{"compound": "Ni4BP", "space_group": "P4/mmm, tetragonal", "method": "r²SCAN", "volume-normalised absorption cross-section of a small spherical particle in water over 400–700 nm [μm²/μm³]": 19, "volume-normalised absorption cross-section of a small spherical particle in water over 700–1350 nm [μm²/μm³]": 5.1}